Computed values

Calculations on TiNbFe4 (space group P-3m1) with PBEsol+SOC (remark: doubtful) yield a computed energy band gap of 0.0 eV.